Simulation summary

compound	space group	case	theory	remark	minimum eigenvalue of the elastic dipole tensor P(q = -2), electron chemical potential at the VBM (positive for a defect that expands the host) [eV]	median eigenvalue of P_ij for q = -2 and E_F = E_v (positive = lattice expansion) [eV]	largest principal value of the elastic dipole tensor in charge state -2 with the Fermi level at the VBM (positive for lattice expansion) [eV]
wurtzite AlN	P63mc	Be on Al's site next to Li on Al's site, in its lowest form at each charge	HSE	the pair may not be bound; not checked against measurements	-12.0	7.2	8.3